First-principles data

Hf$_{3}$ZrSe$_{3}$Te$_{5}$ (space group P3m1), at 2 GPa by N12-SX -> average DOS within approximately ±0.4 eV of the Fermi level 0.146 states/eV per atom
PuIn$_{3}$ (space group Pm$\bar{3}$m) by HSE06 hybrid DFT -> average DOS within approximately ±0.4 eV of the Fermi level 0.882 states/eV per atom, largest atomic spin magnetic moment 5.211 μB
Hf$_{5}$SSe$_{4}$Te$_{5}$ (space group P3m1) by DFT-LDA -> average DOS within approximately ±0.4 eV of the Fermi level 0.256 states/eV per atom
Zr2Ti5C3N4 (space group R3m), +2.4% biaxial strain in the (0001) plane, other dimensions held by r2SCAN meta-GGA -> average DOS within approximately ±0.4 eV of the Fermi level 0.328 states/eV per atom, E(ε) − E(0) 22.39 meV atom⁻¹, average in-plane stress (σ$_{xx}$ + σ$_{yy}$)/2 (tensile > 0) 13.72 GPa
Co$_{4}$In$_{3}$Sn$_{3}$ (space group P2/c) by HISS -> average DOS within approximately ±0.4 eV of the Fermi level 0.363 states/eV per atom
LaCuSb (space group P6$_{3}$/mmc) by DFT-LDA -> average DOS within approximately ±0.4 eV of the Fermi level 0.226 states/eV per atom
PtSe$_{2}$ (space group Pa$\bar{3}$) by r2SCAN+rVV10 -> average DOS within approximately ±0.4 eV of the Fermi level 0.588 states/eV per atom
BaNbAs2O8 (space group P-3m1) by r2SCAN meta-GGA -> average DOS within approximately ±0.4 eV of the Fermi level 0.303 states/eV per atom
TaSe$_{2}$ (space group P$\bar{6}$m2), +1.5% equibiaxial strain in (0001) by rev-vdW-DF2 -> average DOS within approximately ±0.4 eV of the Fermi level 0.693 states/eV per atom, E(ε) − E(0) 5.851 meV atom⁻¹, average in-plane stress (σ$_{xx}$ + σ$_{yy}$)/2 (tensile > 0) 2.832 GPa
Zr$_{2}$TiV$_{6}$Mn$_{3}$ (space group Immm), uniaxial strain ∥ [001]: -1% by HSEsol -> average DOS within approximately ±0.4 eV of the Fermi level 0.735 states/eV per atom
CoAg$_{6}$Al (space group P4/mmm) by TM -> average DOS within approximately ±0.4 eV of the Fermi level 0.391 states/eV per atom, largest atomic spin magnetic moment 1.836 μB
Co$_{21}$Ga$_{2}$B$_{6}$ (space group Fm$\bar{3}$m), at 4 GPa by r2SCAN meta-GGA -> average DOS within approximately ±0.4 eV of the Fermi level 0.920 states/eV per atom, spin polarization P close to the Fermi level -59.87 %, largest atomic spin magnetic moment 2.027 μB
Cu$_{2}$GeO$_{3}$ (space group Cm) by DFT (PBEsol) -> average DOS within approximately ±0.4 eV of the Fermi level 0.377 states/eV per atom
LaPt$_{12}$B$_{6}$ (space group R$\bar{3}$m) by HSE06 hybrid DFT -> average DOS within approximately ±0.4 eV of the Fermi level 0.260 states/eV per atom
Ba$_{3}$Bi$_{2}$C$_{7}$ (space group I4/mmm) by mBEEF -> average DOS within approximately ±0.4 eV of the Fermi level 0.846 states/eV per atom
PdAgCuS$_{4}$ (space group Imma), at 1.5 GPa by DFT (PBEsol) (remark: doubtful: the average over energy may be far from the value at the Fermi level itself, and can even change the other way) -> average DOS within approximately ±0.4 eV of the Fermi level 0.508 states/eV per atom
InSbSe$_{4}$ (space group P2/m) by HISS -> average DOS within approximately ±0.4 eV of the Fermi level 0.385 states/eV per atom
Ca$_{2}$PtRhSi$_{2}$ (space group P2$_{1}$/m), -1.5% equibiaxial strain in (001) by r2SCAN meta-GGA -> average DOS within approximately ±0.4 eV of the Fermi level 0.512 states/eV per atom, E(ε) − E(0) 3.828 meV atom⁻¹, average in-plane stress (σ$_{xx}$ + σ$_{yy}$)/2 (tensile > 0) -1.998 GPa
CuFe$_{5}$Se$_{8}$ (space group F$\bar{4}$3m) by MVS -> average DOS within approximately ±0.4 eV of the Fermi level 0.886 states/eV per atom, spin polarization P close to the Fermi level -23.81 %
V$_{3}$Nb$_{3}$Ge$_{2}$Si (space group P$\bar{6}$2m), antiferromagnetic order between adjacent (0001) planes by r2SCAN meta-GGA -> average DOS within approximately ±0.4 eV of the Fermi level 0.816 states/eV per atom, largest atomic spin magnetic moment 0.933 μB, energy difference E − E$_{FM}$ (reference initialized as FM) 141.3 meV per V atom
VFe$_{2}$C (space group Pna2$_{1}$), under uniaxial strain of -2.25% in the [100] direction, other dimensions fixed by r2SCAN meta-GGA (remark: doubtful) -> average DOS within approximately ±0.4 eV of the Fermi level 0.624 states/eV per atom, spin polarization P close to the Fermi level -31.72 %, largest atomic spin magnetic moment 2.259 μB, E(ε) − E(0) 5.116 meV atom⁻¹, σ (uniaxial, tension positive) -7.144 GPa
Nb$_{3}$VPt$_{8}$ (space group Immm) by vdW-DF -> average DOS within approximately ±0.4 eV of the Fermi level 0.577 states/eV per atom
Mn3Zn11 (space group Immm), -3% biaxial strain in the (001) plane by optPBE-vdW -> average DOS within approximately ±0.4 eV of the Fermi level 0.522 states/eV per atom, spin polarization P close to the Fermi level -25.40 %, largest atomic spin magnetic moment 3.018 μB
V$_{9}$Nb$_{2}$ (space group C2/m) by r2SCAN meta-GGA -> average DOS within approximately ±0.4 eV of the Fermi level 1.529 states/eV per atom
MgCdScN (space group P2$_{1}$/m), Pm ordered phase, 56% dissimilar pairs by AM05 -> average DOS within approximately ±0.4 eV of the Fermi level 0.602 states/eV per atom
MgCdRh8Zn4Si2 (space group I4/mmm), +4.5% shear strain between [001] and [100] by r2SCAN+D3(BJ)-ATM+SOC -> average DOS within approximately ±0.4 eV of the Fermi level 0.318 states/eV per atom
Au$_{2}$Co$_{2}$TeO$_{6}$ (space group C2/m), ε$_{biax}$ = +4.5% in the (010) plane, all other strains zero by DFT (PBEsol) -> average DOS within approximately ±0.4 eV of the Fermi level 0.598 states/eV per atom, spin polarization P close to the Fermi level -62.09 %, largest atomic spin magnetic moment 2.536 μB, E(ε) − E(0) 39.02 meV atom⁻¹, average in-plane stress (σ$_{xx}$ + σ$_{yy}$)/2 (tensile > 0) 9.478 GPa
Zr3TaMn8 (space group R3m), no spin by DFT (PBEsol) -> average DOS within approximately ±0.4 eV of the Fermi level 1.494 states/eV per atom, energy relative to the FM-initialized state 23.75 meV per Mn atom
MnCo$_{2}$Al$_{2}$Ga$_{2}$ (space group Fmm2) by DFT (PBEsol) -> average DOS within approximately ±0.4 eV of the Fermi level 0.643 states/eV per atom, spin polarization P close to the Fermi level -27.41 %, largest atomic spin magnetic moment 1.716 μB, energy relative to the P4mm ordering -2.320 meV atom⁻¹
Mn$_2$WNb (space group Fm$\bar{3}$m) by r2SCAN meta-GGA -> average DOS within approximately ±0.4 eV of the Fermi level 0.756 states/eV per atom
Au$_{3}$GeS$_{4}$ (space group Pmn2$_{1}$) by r2SCAN-L -> average DOS within approximately ±0.4 eV of the Fermi level 0.493 states/eV per atom
Y$_{5}$TiZn$_{6}$ (space group Immm) by DFT (PBEsol) -> average DOS within approximately ±0.4 eV of the Fermi level 0.894 states/eV per atom, polycrystalline shear modulus in the Voigt-Reuss-Hill approximation 34.02 GPa, modulus of elasticity (Hill average) 88.27 GPa, ν (Hill average) 0.297, polycrystalline longitudinal elastic wave velocity v$_{l}$ 4.439 km s⁻¹, shear sound speed (polycrystalline) 2.384 km s⁻¹